First-principles data

With r2SCAN+D3(BJ)-ATM, we obtain for a neutral vacant Br site in a sheet of TiPBr (supercell size: 36 atoms, reference: pure elements) (remark: doubtful: it includes the strain energy of another functional's geometry) a formation energy of 2.97 eV.
With MACE-MPA-0 (machine-learned potential), we obtain for a neutral O vacancy (site 6 of 6) in Al3GaO6 (Cm) (30-atom cell, from the pure elements) a formation energy of 7.26 eV.